First-principles data

Crystal & Symmetry & Case & Functional & Remark & Result \\
\hline
Ga2S2Te & I41md & - & optPBE-vdW & - & ΔE$_f$ -0.7 eV atom⁻¹ \\
Cu7Co & Fm-3m & - & HISS & not the ground state & cell volume per atom 12 Å3/atom \\
Sc$_4$Ba$_3$O$_9$ & R-3 & - & MACE-MPA-0 (machine-learned potential) & - & G$_{VRH}$ 62.26 GPa; VRH Young's modulus 159.3 GPa; isotropic Poisson ratio (VRH) 0.279; longitudinal acoustic velocity (polycrystalline average) 6.285 km/s; isotropic aggregate V$_S$ 3.480 km/s; Debye temperature (elastic) 469.5 K \\
SiSeS & I212121 & - & PBEsol+D3(BJ) & - & mixing enthalpy with respect to I-42d SiS$_2$ and I-42d SiSe$_2$ 6.080 meV per atom \\
SnCdPb$_2$Te$_4$ & R-3m & - & MACE-MPA-0 (machine-learned potential) & - & minimum optical phonon frequency ω$_{min}$ at the Γ point (imaginary modes negative) 29.76 1/cm \\
In2Al3P4Sb & Cm & - & GGA-PBEsol & - & minimum optical phonon frequency ω$_{min}$ at the Γ point (imaginary modes negative) 54.27 1/cm \\
Zn$_3$Sc$_6$CdMg$_2$ & Cmmm & - & GGA-PBEsol & - & K$_0$ 67 GPa \\
Ta$_2$BaAs$_2$O$_{11}$ & R-3m & - & CAM-B3LYP & - & theoretical band gap 7.6 eV \\
Mo$_2$ZrN$_3$ & P4/nmm & - & GGA-PBEsol & without LO-TO splitting & maximum zone-center phonon frequency (no LO-TO splitting) 607 1/cm \\
ordered Sn$_{0.5}$Ge$_{0.5}$O & P4mm & biaxial ε$_∥$ = -3%, (001) plane & rVV10 & doubtful & minimum optical phonon frequency ω$_{min}$ at the Γ point (imaginary modes negative) 107.3 1/cm \\
Cd$_2$SrAs$_2$O$_8$ & R-3 & - & r²SCAN+D3(BJ) & - & maximum phonon frequency at Γ (simulation cell) 878.0 1/cm \\
PbCdSe$_2$ & C2/m & - & r²SCAN & - & longitudinal acoustic velocity (polycrystalline average) 3.468 km/s; isotropic aggregate V$_S$ 1.830 km/s; Debye temperature (elastic) 205.1 K \\
Y4Te3Se4 & C2/m & - & MACE-MPA-0 (machine-learned potential) & - & Debye temperature (elastic) 208.2 K \\
PtRhZr & P6$_3$/mmc & using the TiRhPt cell parameters & GGA-PBEsol & - & ρ × λ parallel to the c axis 9.673 10⁻¹⁶ Ω m² \\
TiNb$_2$SiC$_4$ & P3m1 & - & HSE06 & - & K$_0$ 199 GPa \\
HfVS2Se2 & C2/m & - & HISS & - & theoretical band gap 0.0 eV \\
SiC$_3$O$_8$ & C2 & - & GGA-PBEsol & - & ε$_s$ 7 \\
Cu2HgSnSe3Te & Cm & -1.5% biaxial strain in the (010) plane, other dimensions held & HISS+SOC & doubtful & theoretical band gap 0.5 eV \\
CuAgSb & F-43m & (001)-plane biaxial strain: -4.5%, cell clamped out of plane & BEEF-vdW & - & density of states within about 0.2 eV of the Fermi energy 0.333 states/eV per atom; average v$_F$ 9.900 10⁵ m/s; strain energy E$_s$ 45.01 meV per atom; average in-plane normal stress (+ tensile, − compressive) -8.749 GPa \\
CaV2PdO8 & P-3 & on the lattice of BaV2PdO8 & r²SCAN & - & theoretical band gap 2.2 eV \\
Sn$_2$CdZnP$_3$Sb & P1 & - & PET-OMAD-S (machine-learned potential) & without LO-TO splitting & maximum zone-center phonon frequency (no LO-TO splitting) 326 1/cm \\
GaAl2P3 & Imm2 & -1% uniaxial strain along [100] & GGA-PBEsol & without LO-TO splitting & maximum zone-center phonon frequency (no LO-TO splitting) 442 1/cm \\
Ru$_2$La$_2$GeSi & P4mm & P = 8 GPa & r²SCAN & - & theoretical band gap 0.0 eV \\
NiZnNbTa & P4mm & - & r²SCAN & - & bulk resistivity at room temperature 35 μΩ-cm \\